DFT results

* AgZn contact to Ga2AsSb(110): r²SCAN with HSE06 band edges (remark: this method failed its lab check) φBn 0.25 eV, φBp 0.16 eV
* W2C(101) [Pbcn] with a TaN(10-11) [P-62m] overlayer: r²SCAN+rVV10 work of separation (WoS) 3.54 J/m2, shortest distance across the interface 2.05 Å, ΔΦ (TaN relative to W2C) -0.46 eV
* Zr3Cu4Si2 contact to diamond(110): r²SCAN with HSE06 band edges (remark: this method failed its lab check) φBn 4.29 eV, φBp 1.01 eV
* Pt(100) [Fm-3m] with a Sr2Ru3O10(10-1) [C2/m] overlayer: r²SCAN+rVV10 work of separation (WoS) 2.26 J/m2, shortest distance across the interface 1.91 Å, ΔΦ (Sr2Ru3O10 relative to Pt) -0.67 eV
* F-43m InP(110) on Ia-3d Gd3Ga5O12(110): r²SCAN+rVV10 work of separation (WoS) 1.15 J/m2, shortest distance across the interface 2.14 Å, dipole potential step across the interface 1.29 eV
* Fddd TiSi2(001) on I41/a BaMoO4(001): r²SCAN+rVV10 (remark: this method failed a lab check: work of separation) work of separation (WoS) 1.24 J/m2
* ZnTe(110) [F-43m] on an InP(110) [F-43m] substrate: HSE06 hybrid DFT valence-band offset (ZnTe minus InP) 0.33 eV
* Pm-3m FeCo(110) on Fd-3m MgAl2O4(110): r²SCAN+rVV10 shortest distance across the interface 1.85 Å, dipole potential step across the interface 0.52 eV
* Pm-3m YZn(111) on Fddd TiGe2(010): r²SCAN+rVV10 work of separation (WoS) 2.81 J/m2, shortest distance across the interface 2.84 Å, ΔΦ (YZn relative to TiGe2) -2.09 eV
* crystalline Rh3Hf–a-Al2O3 interface, interfacial oxygen 7 nm⁻²: r²SCAN with HSE06 band edges (remark: a learned potential made the glass; doubtful) φBp 3.229 eV
* CuAlO2(01-12) [R-3m] on an AgCuS(010) [Cmcm] substrate: r²SCAN+rVV10 with HSE06 band edges valence-band offset (CuAlO2 minus AgCuS) -1.17 eV, conduction-band offset (CuAlO2 minus AgCuS) 1.20 eV
* PtS(101) [P42/mmc] with a Pb(100) [Fm-3m] overlayer: r²SCAN+rVV10 (remark: this method failed a lab check: work of separation) work of separation (WoS) 1.45 J/m2